DFT results

Task: estimate the r²SCAN+rVV10 result for ThNa2S3 [P-3m1, no. 164].
Answer: formation energy -1.74 eV per atom

Task: estimate the DFT-PBE result for Ba2SeS [R-3m].
Answer: formation energy -2.10 eV per atom

Q: What does r²SCAN+rVV10 give for ordered WTe1.5S0.5 [Pm, no. 6]?
A: The formation energy is -0.27 eV per atom.

Task: estimate the DFT-r2SCAN result for chromium(II) fluoride [P21/c, no. 14].
Answer: formation energy -2.70 eV per atom
Experiment gives it a formation enthalpy of -181 kcal/mol (single crystal, 298 K).

Q: What does HSE06+D3 give for ordered Hg0.8Cd0.2O [C2, no. 5]?
A: The formation energy is -0.45 eV per atom.

Q: What does r²SCAN+U+rVV10 give for LiAgMnBr4 [P2/m]?
A: The formation energy is -1.15 eV per atom.

Task: estimate the r²SCAN+U result for baddeleyite-type hafnium oxide (no spin).
Answer: formation energy -3.90 eV per atom
In the lab, HfO2 (monoclinic, P21/c) shows a formation enthalpy of -1145 kJ/mol.

Task: estimate the r²SCAN+U result for vanadium(III) oxyfluoride [Cm, no. 8].
Answer: formation energy -2.84 eV per atom

Task: estimate the r²SCAN+rVV10 result for RhBaNa [Cmcm, no. 63].
Answer: formation energy -0.09 eV per atom

Task: estimate the HSEsol result for ZrIn2Br6 [Fm-3m, no. 225].
Answer: formation energy -1.19 eV per atom

Q: What does HSE06+D3 give for BiLaOSe2 [R-3m, no. 166]?
A: The formation energy is -1.87 eV per atom.

Q: What does DFT-r2SCAN give for PtCs2Cl5 [P4/mmm, no. 123]?
A: The formation energy is -1.55 eV per atom.

Q: What does DFT-PBE give for Ir6Er2B [Fm-3m, no. 225]?
A: The formation energy is -0.70 eV per atom.

Q: What does r²SCAN+U+rVV10 give for BeWCl5 [C2/m]?
A: The formation energy is -1.26 eV per atom.

Q: What does DFT-r2SCAN give for ordered Cs0.5Li1.5Te [P-3m1, no. 164]?
A: The formation energy is -1.20 eV per atom.

Q: What does DFT-r2SCAN give for Ca2EuN2 [P-3m1]?
A: The formation energy is -0.84 eV per atom.